DFT results

* BaBiO6PbTa (space group R3, rhombohedral): HSE06 with spin-orbit coupling HSE06 k-linear spin-splitting coefficient at the VBM 0.21 eV Å, HSE06 overall share of conduction-band-edge spins along a single axis 50 %, HSE06+SOC band gap indirectness (E_dir − Eg) 0.30 eV, overall weight of one spin axis in the VB-edge spin texture with the HSE06 hybrid functional 76 %, valley splitting at the valence band maximum (HSE06) 0.000 meV
* BiGeLaO5 (space group Cc, monoclinic): HSE06 with spin-orbit coupling HSE06 k-linear spin-splitting coefficient at the VBM 0.18 eV Å, HSE06 overall share of conduction-band-edge spins along a single axis 63 %, HSE06+SOC band gap indirectness (E_dir − Eg) 0.46 eV, overall weight of one spin axis in the VB-edge spin texture with the HSE06 hybrid functional 57 %, valley splitting at the valence band maximum (HSE06) 0.000 meV